Calculated properties

Crystal & Space group & System & Method & Remark & Result \\
\hline
Zn4O3Se & I-42m & on the lattice of Zn4O3S & CAM-B3LYP & - & calculated energy gap 4.79 eV \\
rhombohedral Ag6Au & R-3m, rhombohedral & P = 2.5 GPa & r2SCAN & - & lattice constant a 4.593 Å; unit-cell parameter c 19.66 Å; mass per unit volume 11.71 g/cm3; mean distance to the closest neighbouring atom 2.801 Å; d_min(Ag–first shell) 2.796 Å; longest center-to-vertex distance in the Ag coordination polyhedron 2.822 Å \\
orthorhombic silver aluminum diselenide & Pna21, orthorhombic & - & r2SCAN & - & ΔHf -0.74 eV per atom \\
Ti3C2 & R-3m & at 5 GPa & PBEsol & - & volume per atom 11.4 Å³ per atom \\
cubic nickel cobalt sulphide & Fd-3m, cubic & -3% equibiaxial strain in (001), other strain components zero & r2SCAN & - & D(E) averaged from about 0.4 eV below to about 0.4 eV above EF 0.472 states/eV per atom; energy difference ΔE with respect to the unstrained lattice 28.47 meV/atom; direction-averaged in-plane stress σip (positive for tension) -11.09 GPa \\
cubic PdPtFe6 & Fm-3m, cubic & under uniaxial strain of +0.5% in the [001] direction & PBEsol & - & energy difference ΔE with respect to the unstrained lattice 0.043 meV/atom; uniaxial stress (tension positive) 0.294 GPa \\
monoclinic Ta4Te5S3 & Cm, monoclinic & - & rVV10 & - & ΔHf -0.58 eV per atom \\
monoclinic W2TaS6 & Cm, monoclinic & under uniaxial strain of +0.8% in the [010] direction & rev-vdW-DF2 & - & volume per atom 18.3 Å³ per atom \\
tetragonal NiOs2W & P4/mmm, tetragonal & in the WFe2Ni lattice & LDA & - & D(E) averaged from about 0.2 eV below to about 0.2 eV above EF 0.392 states/eV per atom; average vF 6.784 10⁵ m/s; largest local spin magnetic moment μ_spin 0.000 μ_B \\
trigonal Bi2CaO6 & P-31m, trigonal & -0.5% equibiaxial strain in (10-10) & mBJ & - & effective mass of electrons 0.56 mₑ \\
orthorhombic SNF3 & Pnma, orthorhombic & - & GLLB-SC & - & directionally averaged hole effective mass (harmonic mean) 3.701 mₑ \\
tetragonal Hf2LaMg3 & P4/mmm, tetragonal & - & HSE06 & doubtful: it relaxed to a cell whose proportions differ from the given one's by over 8%; without LO-TO splitting & top zone-centre optical mode 258 cm^-1 \\